Simulation summary

Formula; Space group; Method; Result
CsKGeF6; No. 149; HSE06; calculated band gap 8.19 eV
Ti2Co3Sn; No. 164; r²SCAN; magnetic moment 0.50 μB per atom
Ta2RhPd; No. 139; r²SCAN; "absorption of a small sphere in water (400 to 700 nm) 14 μm²/μm³; absorption of a small sphere in water (700 to 1350 nm) 4.5 μm²/μm³"
Pd5Au5Zn2; No. 12; r²SCAN; mean interband ε2 from 800 to 2500 nm 30